Simulation summary

compound  symmetry  system  functional  theoretical E_gap [eV]
MoRuAl  I4mm, tetragonal  (110) face, 4.2 Å film  DFT-PBEsol  0.00
BaCF  C2/m, monoclinic  (010) face, 6.5 Å film  DFT-HSE06  3.94
LaYRuCu  F-43m  -  HSEsol+SOC  0.00
Ba2Cu2BiS5  C2/m  -  optB88-vdW  0.00